- AlInN₂ (010) [wurtzite (10-10)]/BaNiO₃ (101̄0) interface: r²SCAN+rVV10 work of separation 1.45 J/m², shortest distance across 2.27 Å, interface dipole 2.39 eV
- As₂Te₃ (100)/Ba₂TiO₄ (101̄): r²SCAN+rVV10 with HSE06 band edges valence offset (film less substrate) 1.59 eV, conduction offset (film less substrate) -3.51 eV
- SnO₂ (101)/Mg₃Sb₂ (101̄1), fit 4: r²SCAN+rVV10 with HSE06 band edges valence offset (film less substrate) -3.91 eV, conduction offset (film less substrate) -1.57 eV
- WSTe/GeBi₂Te₄ bilayer: r²SCAN+rVV10 with HSE06 band edges (remark: unreliable, as it has next to no gap; this method failed a lab check: barrier for holes) hole barrier from the lower sheet into the upper -0.654 eV